Calculated properties

Task: estimate the LDA result for Hf2Pt2GaBi (I-42d) (remark: doubtful: it includes the strain energy of another functional's geometry).
Answer: formation enthalpy -0.8 eV/atom

Q: What does HSE06 give for Al5Zn2Ba (#71) (remark: doubtful: it includes the strain energy of another functional's geometry)?
A: The formation enthalpy is -0.2 eV/atom.